{"compound": "orthorhombic ordered Zr₀.₅Ti₀.₅Mo₇", "space_group": "Cmmm", "method": "r2SCAN", "free-carrier plasma energy without interband screening [eV]": 6.37, "minimum Drude plasma frequency over polarization directions [eV]": 6.09, "energy of the lowest plasmon mode [eV]": 11.10, "LSPR quality factor −ε′/ε″ (λ = 633 nm)": 0.10, "absorptance averaged over the solar spectrum in the opaque limit [%]": 33, "T_lum (film thickness 10 nm) [%]": 14}
{"compound": "Ni3Zn2Ge", "space_group": "P-3m1", "method": "r2SCAN", "free-carrier plasma energy without interband screening [eV]": 6.57, "minimum Drude plasma frequency over polarization directions [eV]": 6.33, "energy of the lowest plasmon mode [eV]": 17.79, "LSPR quality factor −ε′/ε″ (λ = 633 nm)": 0.23, "absorptance averaged over the solar spectrum in the opaque limit [%]": 40, "T_lum (film thickness 10 nm) [%]": 39}
{"compound": "CaIrZnGa", "space_group": "Cmc21", "method": "r2SCAN", "free-carrier plasma energy without interband screening [eV]": 4.24, "minimum Drude plasma frequency over polarization directions [eV]": 1.85, "energy of the lowest plasmon mode [eV]": 13.56, "LSPR quality factor −ε′/ε″ (λ = 633 nm)": 0.48, "absorptance averaged over the solar spectrum in the opaque limit [%]": 39, "T_lum (film thickness 10 nm) [%]": 30}
{"compound": "monoclinic Ba₂PdZn₂", "space_group": "C2/m", "method": "r2SCAN", "free-carrier plasma energy without interband screening [eV]": 2.87, "minimum Drude plasma frequency over polarization directions [eV]": 2.56, "energy of the lowest plasmon mode [eV]": 7.06, "LSPR quality factor −ε′/ε″ (λ = 633 nm)": 0.82, "absorptance averaged over the solar spectrum in the opaque limit [%]": 39, "T_lum (film thickness 10 nm) [%]": 43}
{"compound": "hexagonal LaPd₂", "space_group": "P6/mmm", "method": "r2SCAN", "free-carrier plasma energy without interband screening [eV]": 4.03, "minimum Drude plasma frequency over polarization directions [eV]": 3.40, "energy of the lowest plasmon mode [eV]": 9.36, "absorptance averaged over the solar spectrum in the opaque limit [%]": 50, "T_lum (film thickness 10 nm) [%]": 18, "spectral extent of optical hyperbolicity [eV]": 0.00}
{"compound": "cubic RhCu₃", "space_group": "Pm3̄m", "method": "r2SCAN", "free-carrier plasma energy without interband screening [eV]": 5.13, "LSPR quality factor −ε′/ε″ (λ = 633 nm)": 0.53, "absorptance averaged over the solar spectrum in the opaque limit [%]": 32, "T_lum (film thickness 10 nm) [%]": 26, "mean imaginary part of the interband dielectric function from 800 to 2500 nm": 41}
{"compound": "orthorhombic Ca₃In₂Ga₃", "space_group": "Cmcm", "method": "r2SCAN", "free-carrier plasma energy without interband screening [eV]": 2.80, "minimum Drude plasma frequency over polarization directions [eV]": 2.27, "energy of the lowest plasmon mode [eV]": 12.23, "absorptance averaged over the solar spectrum in the opaque limit [%]": 42, "T_lum (film thickness 10 nm) [%]": 18, "spectral extent of optical hyperbolicity [eV]": 0.00}
{"compound": "hexagonal CaNiSi₂", "space_group": "P6₃/mmc", "method": "r2SCAN", "free-carrier plasma energy without interband screening [eV]": 4.91, "minimum Drude plasma frequency over polarization directions [eV]": 4.83, "energy of the lowest plasmon mode [eV]": 15.71, "absorptance averaged over the solar spectrum in the opaque limit [%]": 49, "T_lum (film thickness 10 nm) [%]": 37, "spectral extent of optical hyperbolicity [eV]": 0.00}
{"compound": "tetragonal Fe₂CoGe", "space_group": "P4/mmm", "method": "r2SCAN", "free-carrier plasma energy without interband screening [eV]": 6.30, "minimum Drude plasma frequency over polarization directions [eV]": 6.23, "energy of the lowest plasmon mode [eV]": 18.42, "LSPR quality factor −ε′/ε″ (λ = 633 nm)": 0.38, "absorptance averaged over the solar spectrum in the opaque limit [%]": 36, "T_lum (film thickness 10 nm) [%]": 29}
{"compound": "orthorhombic ZrPd₂Cu", "space_group": "Pmmn", "method": "r2SCAN", "free-carrier plasma energy without interband screening [eV]": 4.80, "minimum Drude plasma frequency over polarization directions [eV]": 3.70, "energy of the lowest plasmon mode [eV]": 11.08, "absorptance averaged over the solar spectrum in the opaque limit [%]": 46, "T_lum (film thickness 10 nm) [%]": 21, "spectral extent of optical hyperbolicity [eV]": 0.00}
{"compound": "tetragonal Mn₇ZnN₂", "space_group": "P4/mmm", "method": "r2SCAN", "free-carrier plasma energy without interband screening [eV]": 2.41, "minimum Drude plasma frequency over polarization directions [eV]": 1.65, "energy of the lowest plasmon mode [eV]": 13.10, "absorptance averaged over the solar spectrum in the opaque limit [%]": 50, "T_lum (film thickness 10 nm) [%]": 25, "spectral extent of optical hyperbolicity [eV]": 0.00}
{"compound": "orthorhombic Mg₄PdIn₂", "space_group": "Cmmm", "method": "r2SCAN", "free-carrier plasma energy without interband screening [eV]": 5.55, "minimum Drude plasma frequency over polarization directions [eV]": 5.07, "energy of the lowest plasmon mode [eV]": 11.65, "LSPR quality factor −ε′/ε″ (λ = 633 nm)": 0.37, "absorptance averaged over the solar spectrum in the opaque limit [%]": 29, "T_lum (film thickness 10 nm) [%]": 20}
{"compound": "Mn2NbAl", "space_group": "P4/mmm", "method": "r2SCAN", "free-carrier plasma energy without interband screening [eV]": 4.23, "minimum Drude plasma frequency over polarization directions [eV]": 3.79, "energy of the lowest plasmon mode [eV]": 18.29, "absorptance averaged over the solar spectrum in the opaque limit [%]": 46, "T_lum (film thickness 10 nm) [%]": 24, "spectral extent of optical hyperbolicity [eV]": 0.00}
{"compound": "cubic W₆AlSi", "space_group": "Pm3̄", "method": "r2SCAN", "free-carrier plasma energy without interband screening [eV]": 5.42, "energy of the lowest plasmon mode [eV]": 22.71, "absorptance averaged over the solar spectrum in the opaque limit [%]": 41, "T_lum (film thickness 10 nm) [%]": 14, "mean imaginary part of the interband dielectric function from 800 to 2500 nm": 32}
{"compound": "orthorhombic ScTi₂NiCu₂Al₃", "space_group": "Amm2", "method": "r2SCAN", "free-carrier plasma energy without interband screening [eV]": 2.90, "minimum Drude plasma frequency over polarization directions [eV]": 2.31, "energy of the lowest plasmon mode [eV]": 15.71, "LSPR quality factor −ε′/ε″ (λ = 633 nm)": 0.09, "absorptance averaged over the solar spectrum in the opaque limit [%]": 43, "T_lum (film thickness 10 nm) [%]": 26}
{"compound": "rhombohedral Y₃Rh₇Zn₂", "space_group": "R3̄m", "method": "r2SCAN", "free-carrier plasma energy without interband screening [eV]": 2.30, "minimum Drude plasma frequency over polarization directions [eV]": 1.97, "energy of the lowest plasmon mode [eV]": 10.63, "LSPR quality factor −ε′/ε″ (λ = 633 nm)": 0.31, "absorptance averaged over the solar spectrum in the opaque limit [%]": 34, "T_lum (film thickness 10 nm) [%]": 19}